Simulation summary

* HfN (space group Fm-3m), in tension along [111], other stresses relaxed: PBEsol (remark: past the first instability in r2SCAN) σ_true at 50% tensile strain 92.9 GPa
* tetragonal BaTiO3 (space group P4mm), interstitial Ar: r²SCAN (remark: the perfect host is probably unstable at 0 K; the guest may have taken a host atom's site; this charge state isn't settled) QTAIM charge of the Ar atom with the defect in the +3 charge state -0.03 e
* bilayer of α-In2Se3-type Ga2Te3 (fourfold side down) in AbBcA CaAbC stacking, stacking written from the bottom layer up, anion sites capitalized: rev-vdW-DF2 (remark: not checked against measurements; rough, as the gap is nearly or fully closed; a layer's own planes slip at some shifts, so it may keep its form only by symmetry; a negative gap means that bands overlap) computed energy gap -0.06 eV
* SiH(SiH3)(OH)-SiH3 silicon model cluster with its Si-Si bond oxidized by CH3C(O)OOH + HF in aqueous solution, +3 explicit H2O, [preassociated etchant] = 1 M, stepwise oxidation: r2SCAN-D4/SMD//B3LYP-D4 (remark: this method missed its lab check; the change with temperature is unreliable) log10(k_Eyring/s⁻¹) per bond at 80 °C with 1 mol/L pre-associated etchant 3.5
* CH3CH2I(ad) → CH3CHI(ad) + H(ad) on Cp/Ir(111) (Cp precoverage 1.9 × 10¹⁴ cm⁻²), cell cross-section 1.61 nm^2: harmonic transition-state theory on RPBE//rev-vdW-DF2 (remark: the layer has a lower arrangement that the search missed; further bonds break past the saddle) common logarithm of the rate constant of the back reaction in s⁻¹ per site, at 300 °C and unit coverages 5.0
* SiO2(101) surface (α-cristobalite) bearing 4.9 OH/nm² as single silanols, reaction O-Mn(iPr-amd)* + N2H4 → O-Mn(NHNH2)* + HiPr-amd (co-reactant's ligand exchange; following O-H* + Mn(iPr-amd)2 → O-Mn(iPr-amd)* + HiPr-amd; the grafted Mn is bonded to one O and one OH of the surface; iPr-amd = N,N'-diisopropylacetamidinato), periodic surface cell, 1.63 nm²: HSE06-D3(BJ)//r2SCAN+rVV10 (remark: not checked against measurements) energy of adsorption before reaction, with negative values for bound states -1.15 eV, E(separated products) − E(separated reactants) 0.85 eV, pre-desorption reaction energy, from separated reactants to adsorbed products -0.50 eV, energy required to desorb the gaseous product 1.35 eV
* oxygen vacancy near the HfSiO4/Si(001) interface, 7.1 Å into the amorphous HfSiO4 from interface 1, the upper (001) face of Si against HfSiO4, total charge +1, reaction: H in the O vacancy → the vacancy + H on a nearby anion: r²SCAN (remark: one path at one site in one model; not checked against measurements) activation energy of the forward reaction 2.56 eV
* HfSiO4 (space group I41/amd), Ge on Hf's site, charge +1, spin 1/2, about C1 symmetry, nucleus: O with 1 Si at 1.67 Å and 1 Hf at 2.16 Å, with the most spin: r2SCAN on HSE06 geometries quadrupolar coupling constant χ of oxygen-17 -9.97 MHz, spin density integrated over the atom's Voronoi cell 0.614 electrons